Simulation summary

formula  space group  method  remark  lattice parameter along the a axis [Å]  length of lattice vector c [Å]
Cu5MgO8  No. 119  DFT-PBEsol  not the ground state  5.840  8.256